Calculated properties

Crystal  Case  Theory  Remark  Kinetic energy of Cu along the surface normal at t = 14.14 fs [eV]  Kinetic energy of Cu along the surface normal at t = 26.02 fs [eV]  Kinetic energy of Cu along the surface normal at t = 41.41 fs [eV]  Kinetic energy of Cu along the surface normal at t = 58.52 fs [eV]  Kinetic energy of Cu along the surface normal at t = 77.91 fs [eV]  Kinetic energy of Cu along the surface normal at t = 100.79 fs [eV]
initially clean Cu(111) with 4.6 F atoms added per nm²  recoil ejection of Cu from the surface, 0 K, 0.66 nm² cell, one trajectory: Cu kicked outward along the normal with 5.57 eV, 9 Cu-Cu and 1 Cu-F bonds to the surface, 1.45 Å below the topmost atom  r2SCAN molecular dynamics  may be off, as the trajectory didn't conserve energy well  5.01  4.21  3.49  2.65  1.84  1.20